Calculated properties

crystal & symmetry & theory & mean imaginary dielectric constant ε₂ due to interband transitions at wavelengths of 800 to 2500 nm \\
\hline
AsHfSbZr & P$\bar{3}$m1 & r2SCAN & 34 \\
Ti3MnPd2Al3 & P-62m & r2SCAN & 32 \\
anti-CdCl2-type diyttrium carbide & - & r²SCAN+rVV10 & 12 \\
Pd4SbAs & Cmc21 & r2SCAN & 46 \\